Simulation summary

Q: What does DFT (r2SCAN) give for Al on the Si site next to Si on the C site in 4H-SiC (P63mc) (4H polytype, charge +1, on the Si site with 4 C at 1.88 to 1.89 Å and the C site with 4 Si at 1.89 Å) (remark: such values missed their lab check; the frozen core may make Si's shifts 10 to 20% too large)?
A: The initial-state ΔBE(Si 2p) vs. defect-free crystal (single atom at r = 1.2 Å from defect center) is -0.50 eV, the mean initial-state Si 2p binding energy shift of 3 atoms at 2.9 Å from the defect centre, relative to the pristine crystal is -0.04 eV, the mean initial-state Si 2p binding energy shift of 3 atoms at 3.5 Å from the defect centre, relative to the pristine crystal is 0.65 eV and the initial-state ΔBE(Si 2p) vs. defect-free crystal (single atom at r = 5.5 Å from defect center) is 0.66 eV.

Task: estimate the r²SCAN+rVV10 result for the reaction Si-N-H* + WF6 → Si-N-WF5* + HF (next cycle's ligand exchange; following N-H* + SiCl4 → N-SiCl3* + HCl and then N-SiCl3* + NH3 → N-SiCl2(NH2)* + HCl and then N-SiCl2(NH2)* + NH3 → N-SiCl(NH2)2* + HCl and then N-SiCl(NH2)2* + NH3 → N-Si(NH2)3* + HCl; the grafted Si is bonded to one NH of the surface) on β-Si3N4(0001) with 6.0 NH2 and 6.0 NH per nm² (1.50 nm² cell) (remark: this method missed its lab check on barriers).
Answer: activation energy Ea measured from the adsorbed state 1.18 eV, ΔE‡ relative to separated reactants -0.03 eV, Ea,rev (from adsorbed products) 0.47 eV and effective barrier with desorption included (largest climb from any state to a later one along the reaction path) 1.24 eV

Task: estimate the DFT (r2SCAN) result for an H atom (neighbours Zn at 1.61 Å (which has 2 O), Zn at 1.65 Å (3 O); nearest O at 2.50 and 2.52 Å) at an O vacancy holding one H (charge -1; as H on metal; the missing O was bonded to 2 In and 2 Zn; nearest metals Zn at 1.8 Å, Zn at 2.0 Å, In at 2.1 Å, In at 2.6 Å and Zn at 3.8 Å) in amorphous InGaZnO4 (remark: such values missed their lab check, which had only other elements; a learned potential made the glass; it may ionize in a larger cell; metals trap two of the electrons, and in HSE06 such forms are almost never as stable as charge +1).
Answer: ²H QCC (C_Q) 0.091 MHz and η (EFG) 0.11

Task: estimate the PBEsol on rescaled r²SCAN geometries result for an unsupported nanowire of diameter 0.64 nm with its axis along [100], made of orthorhombic palladium silicide (PdSi) (Pnma) (12 atoms per repeat, as Pd6Si6) (remark: this method missed its lab check on elements' work functions; counted from a Fermi level inside its gap).
Answer: work function Φ 4.79 eV

Task: estimate the DFT (r2SCAN) result for a Si monovacancy near the interface between Si3N4 and Si(001) (2.5 Å into the Si from interface 1, at a site bonded to 4 Si) (remark: one site in one model; shallow levels aren't counted; includes a wider rearrangement of the stack; the carrier is trapped on other atoms nearby; its rebonding leaves an atom further out short of a bond).
Answer: stable charge state at the Si VBM 1 e and defect charge state with the Fermi level at the Si conduction band edge -1 e

Q: What does RPBE give for GaP (F-43m) (in shear on (111) along [-1-12], other stresses relaxed)?
A: The Cauchy shear stress τ under 1.4% shear deformation is 0.59 GPa, the Cauchy shear stress τ under 3.5% shear deformation is 1.52 GPa, the Cauchy shear stress τ under 7% shear deformation is 3.16 GPa, the Cauchy shear stress τ under 10.5% shear deformation is 4.87 GPa, the Cauchy shear stress τ under 14% shear deformation is 6.60 GPa and the Cauchy shear stress τ under 17.5% shear deformation is 8.29 GPa.

Task: estimate the rev-vdW-DF2 on r²SCAN+rVV10 geometries result for the reaction Si-Si + NH3 → Si-NH2 + H-Si of one molecule with one Si-Si bond in silicon-rich hydrogenated amorphous silicon nitride (SiN:H) with 13% H (modelled as Si52N56H16) (at one 2.6 Å bond picked for a low transition state, with the attacked Si bonded to 2 N and 2 Si, and the leaving Si to 1 N and 3 Si at angles of 109°, 112° and 126° to the bond) (remark: the same calculation in r2SCAN+rVV10 missed its lab check on reaction energies; the glass is a bond-switching model).
Answer: reaction energy relative to the gas-phase molecule and the pristine glass (negative = exothermic) -0.33 eV

Q: What does RPBE on rescaled r²SCAN geometries give for Ar trapped at a vacancy of Si in Ni3Si (Pm-3m) (remark: not checked against measurements; the lowest interstitial has a host atom off its site, which may take a high barrier to reach; in the undisturbed crystal it would dissolve less, bind to vacancies more strongly and perhaps move faster; the small cell strains the interstitial, raising its energy)?
A: The common logarithm of the vacancy content per matrix atom that puts half of the Ar in Ar–vacancy complexes at 100 °C is -77.0, the common logarithm of the vacancy content per matrix atom that puts half of the Ar in Ar–vacancy complexes at 400 °C is -42.2 and the common logarithm of the vacancy content per matrix atom that puts half of the Ar in Ar–vacancy complexes at 800 °C is -26.1.

Task: estimate the HISS result for interstitial O near the interface of amorphous Al2O3 on amorphous SiO2 (0.9 Å into the amorphous Al2O3 from interface 2, bonded to 4 Al at charge +2, bonded to 4 Al at charge -2, Fermi level at the VBM of amorphous Al2O3, against O2 molecules) (remark: one site in one model; the defect moves or rebonds away from this site; a charge may be bound only by the small cell; not checked against measurements).
Answer: formation energy, charge state -1 3.48 eV

Q: What does r²SCAN on HSE06 geometries give for Sc on the Zr site next to H at an interstitial site in monoclinic ZrO2 (charge -1, spin 1/2, about C1 symmetry, nucleus: Zr with 7 O at 2.09 to 2.26 Å, 3.35 Å from the atom with the most spin) (remark: hardly checked against measurements for such a metal; this charge is never the stable one; much of the isotropic part may be the PAW potential's error; the isotropic part is numerically unsure by about 3 MHz; the orbital term is left out, and may be large; the isotropic part lacks core polarization; in a test radical the isotropic part was over 25% off the all-electron value)?
A: The ⁹¹Zr isotropic hyperfine coupling constant is 24.0 MHz.

Q: What does HSE06 on r²SCAN+rVV10 geometries give for Mg-Si co-doped wurtzite GaN with 16.7% Mg and 16.7% Si on the cation sites ((0001) film at 0% biaxial strain, one quasi-random Ga32Mg8Si8N48 cell, uniform polarization reversal through the layered hexagonal structure)?
A: The theoretical Eg (at the transition state) is 2.97 eV.

Task: estimate the DD-r²SCAN result for H at an interstitial site in cubic magnesium oxide (MgO) (Fm-3m) (net spin 1 μB at charge 0 and 0 μB at charge -1) (remark: one charge is never the lowest (negative U)).
Answer: ε(0/-1) − Ev 5.27 eV and Ec − ε(0/-1) 3.35 eV

Task: estimate the LAK on r²SCAN geometries result for an O atom (bonded to 3 Ga; 3.48 Å from the defect) at an O vacancy (charge 0; the missing O was bonded to 3 Ga; nearest metals Ga at 1.4 Å, Ga at 1.9 Å, Ga at 2.7 Å, Zn at 3.2 Å and Ga at 3.5 Å) in amorphous Ga-Zn-O with Ga:Zn = 2:1 (remark: such values missed their lab check; a learned potential made the glass; the sign means little, as η is near 1).
Answer: ¹⁷O QCC (C_Q) 4.80 MHz

Q: What does r²SCAN+rVV10 give for the reaction NH3(g) → NH2* + H* (dissociative adsorption; NH2 goes to the Ga atom and H to the N atom) at two bonded surface atoms (bare Ga and bare N) on clean GaN(10-10) surface with one substitutional silicon atom at the nearest like top-layer site not directly bonded to the reacting site (1.32 nm² cell) (remark: the adsorbed state is at another site)?
A: The zero-point energy correction to the activation energy from the adsorbed state is -0.14 eV and the zero-point energy correction to the adsorption energy before reaction is 0.11 eV.

Q: What does HSE06 on r²SCAN geometries give for H_i at the 90° Shockley partial in cubic Ge (Fd-3m) (Burgers vector 1/6⟨112⟩, line along ⟨110⟩, glide plane (111), core structure: glide set, with the single-period reconstruction, one defect per 16.1 Å of line) (remark: the same calculation in r2SCAN missed its lab check in Si; the clean core has a lower form, which was corrected for; an electronic state is unsure)?
A: The defect–dislocation binding energy at midgap EF, q = -1 at the core and q = +1 in the bulk, positive for attraction is 1.00 eV and the dislocation binding energy of the defect with charge -1, positive if attractive is 1.16 eV.

Task: estimate the optB88-vdW//rev-vdW-DF2 result for the reaction Si3H8* → SiH3SiH2* + SiH3* on Si-terminated Mo3Si(110) precovered with 3.7 N(CH3)2 per nm² (1.35 nm² cell) (remark: the same calculation in rev-vdW-DF2 missed its lab check on clean surfaces' barriers; the layer rearranges into a higher form than its reference, and a lower one may exist; an adsorbate has partly split; the search may have missed a lower arrangement of the layer).
Answer: forward activation barrier from the adsorbed reactant 0.26 eV and Ea,rev (from separately adsorbed products) 0.90 eV

Task: estimate the RPBE result for W occupying an Al site at the coincidence-site-lattice Σ9 (221)[1-10] symmetric tilt boundary in CsCl-type RuAl (one solute atom per 0.80 nm²) (remark: not checked against measurements; the fracture surfaces are metastable).
Answer: Rice-Wang change in work of separation per solute atom, solute at its most stable site on either fracture surface (negative if embrittling) -0.23 eV

Task: estimate the result of a mean-field microkinetic model on rev-vdW-DF2 (worse than guessing on published processes) for the thermal ALD recipe for Ni2Al3 on aluminum-terminated Ni2Al3(10-11) with Ni(iPr-amd)2 dosed before Al(C2H5)3 (doses: 10 Pa for 2 s then 100 Pa for 10 s, with 5 s purges, iPr-amd: N,N'-diisopropylacetamidinate) (remark: this model missed its lab check; the precursor already loosens a ligand as it lands; the model has no sink for the precursor's carbon, so any that stays limits growth; saturation is unsure, as dense layers rebuild the surface; growth, with solid C favoured; the co-reactant alone keeps depositing its own metal; the cycles swing, perhaps falsely, and their mean is taken).
Answer: net Al atom uptake per ALD cycle at 300 °C 0.71 atoms/nm² and net Ni atom uptake per ALD cycle at 300 °C 0.40 atoms/nm²

Task: estimate the r²SCAN+rVV10 result for the reaction Si-O + HCl → Si-Cl + H-O of one molecule with one Si-O bond in amorphous SiOCN with 11% H (modelled as Si40O40N18C10H14) (at one 1.62 Å bond picked as typical, with the attacked Si bonded to 3 O and 1 N, and the leaving O to 2 Si at an angle of 120° to the bond) (remark: this method missed its lab check on reaction energies; the glass is a bond-switching model; the attacked bond doesn't fully break).
Answer: ΔGr (T = 25 °C, pi = 1 bar for every gas) 2.02 eV, ΔGr (T = 400 °C, pi = 1 bar for every gas) 2.61 eV and ΔGr (T = 900 °C, pi = 1 bar for every gas) 3.37 eV

Task: estimate the hybrid DFT (HSE06) result for F on the O site next to Hf on the Si site in alpha-quartz SiO2 (P3221) (net spin 1 μB at charge 0 and 0 μB at charge -1, in a metastable form at charge -1) (remark: it has rearranged away from the named sites; one charge is never the lowest (negative U); such energies were too low in their lab check).
Answer: vertical emission energy for radiative electron capture at charge state 0 1.14 eV, vertical electron photoionization energy of the defect in charge state -1 5.01 eV, Eem for hole capture at q = -1 (vertical, if radiative) 2.81 eV and vertical optical transition energy for hole ionization at q = 0 6.69 eV

Q: What does r²SCAN ΔSCF give for a Zn atom (neighbours O at 1.92, 1.98 and 2.01 Å; H at 1.75 Å; nearest metal Zn at 2.68 Å; 1.75 Å from the defect) at an O vacancy holding one H (charge -1; as H on metal; the missing O was bonded to 1 In and 3 Zn; nearest metals Zn at 2.0 Å, Zn at 2.2 Å, In at 2.2 Å, Zn at 2.4 Å and Zn at 3.2 Å) in amorphous In-Ga-Zn-O (In:Ga:Zn = 2:1:3) (remark: not checked against measurements; a learned potential made the glass; it may ionize in a larger cell; metals trap two of the electrons, and in HSE06 such forms are almost never as stable as charge +1; without the cell's charged background, about 0.2 eV higher per unit of positive charge)?
A: The Zn 2p BE shift vs. mean Zn BE of the defect-free film is 0.01 eV.

Q: What does HSE06-D3(BJ)//r²SCAN+rVV10 give for the reaction O-Sn(iPr)(NMe2)2* + H2O → O-Sn(iPr)(NMe2)(OH)* + HNMe2 (co-reactant's ligand exchange; following O-H* + Sn(iPr)(NMe2)3 → O-Sn(iPr)(NMe2)2* + HNMe2; the grafted Sn is bonded to one O and one OH of the surface) on hydroxylated wurtzite ZnO(0001), with 5.6 bridging OH per nm² (1.08 nm² cell) (remark: r2SCAN+rVV10 missed its lab check on barriers; a higher saddle may lie on the way; a lower path may exist; the barrier may be largely the molecule's release from another site; the polar slab has an unscreened field)?
A: The Ea from the adsorbed state is 1.22 eV, the apparent activation energy (TS relative to the separated reactants) is 0.05 eV and the activation energy of the reverse reaction starting from the adsorbed products is 0.95 eV.

Q: What does DFT (PBEsol) give for the band of the antisymmetric deformation of CH3 bonded to N (the higher in wavenumber of 2 such; 3 modes per cell) at the reacting site after the step Si-H* + Hf(NEtMe)4 → Si-Hf(NEtMe)3* + HNEtMe on Si0.5Ge0.5(100)-(2×1) at 1 ML H coverage (one H on each dimer atom) (1.2 nm² cell) (remark: not checked against measurements; one random arrangement of the alloy; the product may have lower forms)?
A: The infrared band strength per cell for out-of-plane polarisation is 12 km/mol.

Task: estimate the TASK on r²SCAN geometries result for substitutionally Mo-doped MgZnO2 (Pmc21), Mo_Mg on 3.12% of the Mg sites, 6.6×10²⁰ cm⁻³ (ordered alloy, periodic array of neutral dopants, at the undoped r2SCAN lattice, site symmetry 1, no spin-orbit coupling) (remark: not checked against measurements).
Answer: theoretical EC − EV of the undoped host 3.782 eV